Computed values

formula  symmetry  system  functional  remark  result
AlCo2Ru  Fm-3m, cubic  (110) face, t_film = 4.1 Å  PBEsol+SOC  -  total magnetic moment per atom 0.7 μ_B/atom
As3Ni4Y2Zn  P-4m2, tetragonal  -  HISS  -  density of states within about 0.4 eV of the Fermi energy 0.331 states/eV per atom
Nb5Te4  I4/m, tetragonal  (110) face, t_film = 21.8 Å  HSEsol  doubtful: it includes the strain energy of another functional's geometry  specific surface energy 0.5 J/m2
Si8Ti2VZr  Amm2, orthorhombic  neutral Si vacancy (Vac_Si) (next to 8 Si, 2 Ti, 1 V and 1 Zr), 36-atom cell, chemical potentials of the pure elements  r2SCAN+rVV10+SOC  doubtful: it includes the strain energy of another functional's geometry  energy of formation 0.9 eV
N4VZr4  I4/m, tetragonal  -  PET-OMat-S (machine-learned potential)  -  volume per atom 13 Å³/atom
MoN3Zr2  C2/m, monoclinic  (100) face, t_film = 17.1 Å  HSE  -  work function φ 3.7 eV
CuIn3  P2_1/m, monoclinic  (010) face, t_film = 11.8 Å  BEEF-vdW  -  density of states within about 0.2 eV of the Fermi energy 0.440 states/eV per atom
Al8Mn4Y  I4/mmm, tetragonal  Fe substitutional on Mn (FeMn), 12.5% Fe substitution  r²SCAN  -  density of states within about 0.4 eV of the Fermi energy 0.472 states/eV per atom; spin polarization near the Fermi level -38.92 %; total spin magnetic moment of the cell 20.18 Bohr magnetons; largest local spin magnetic moment μ_spin 2.977 Bohr magnetons